Crystal; System; Theory; Remark; Result
hydroxylated (101) face of α-cristobalite (SiO2) bearing 4.9 Q³ silanols per nm²; etch step (*O)3Si(CF3) + HCl(g) → (*O)3SiCl + CHF3(g) (HCl replacing CF3), 1.63 nm² cell; r2SCAN+rVV10; -; "theoretical gap of the thin slab with its surface states (before the step) 6.75 eV; theoretical gap of the thin slab with its surface states (at the transition state) 4.12 eV; theoretical gap of the thin slab with its surface states (after the step, with any gaseous product gone) 6.65 eV"
Si0.5Ge0.5(100)-(2×1):F (one F per dimer atom); "etch step (*Si)2SiF2 + HF(g) → (*Si)SiF3 + *SiH (HF breaking the Si-Si back bond; once the site has reacted with 1 F2), at the Si that starts bonded to F at 1.59, F at 1.59, Si at 2.33 and Si at 2.34 Å, whose 2.34 Å bond breaks, 1.22 nm² cell"; r2SCAN+rVV10; "its k-points omit Γ, so the gap may be too wide; one random arrangement of the alloy"; "theoretical gap of the thin slab with its surface states (before the step) 1.49 eV; theoretical gap of the thin slab with its surface states (at the transition state) 1.33 eV; theoretical gap of the thin slab with its surface states (with the products adsorbed) 1.60 eV"